Crystal & Symmetry & Method & m_e* [m_0] \\
\hline
CsAs3O8 & C2/c & DFT-r2SCAN & 0.52 \\